Computed values

Hf4VN4 (space group I4/m)
functional: r²SCAN
Hf 5d orbital occupancy per atom: 2.5
centre of gravity of the occupied Hf 5d states with respect to the Fermi energy: -4.15 eV
V 3d orbital occupancy per atom: 3.7
centre of gravity of the occupied V 3d states with respect to the Fermi energy: -1.86 eV
N 2p orbital occupancy per atom: 4.1
centre of gravity of the occupied N 2p states with respect to the Fermi energy: -5.79 eV

V4GeC2As (space group P-6m2)
functional: r²SCAN
V 3d orbital occupancy per atom: 3.9
centre of gravity of the occupied V 3d states with respect to the Fermi energy: -2.91 eV
Ge 4s orbital occupancy per atom: 1.5
centre of gravity of the occupied Ge 4s states with respect to the Fermi energy: -9.11 eV
Ge 4p orbital occupancy per atom: 2.9
centre of gravity of the occupied Ge 4p states with respect to the Fermi energy: -3.72 eV

CsCeCr2O8 (space group C2/m)
functional: r2SCAN+U
V_zz(Cs): -7.35 ×10²¹ V/m²
(V_xx − V_yy)/V_zz at the Cs site: 0.37
size of the Cs NMR quadrupolar coupling C_Q: 0.610 MHz
maximum cesium nuclear quadrupole resonance (NQR) frequency: 0.129 MHz
V_zz(Cr): -1.38 ×10²¹ V/m²
(V_xx − V_yy)/V_zz at the Cr site: 0.58

TiV2Se6 (space group C2/m)
functional: r2SCAN with spin–orbit coupling
magnetic anisotropy energy density: 0.049 MJ/m³
MCA energy: 0.030 meV per magnetic atom
μ₀M_spin: 0.14 T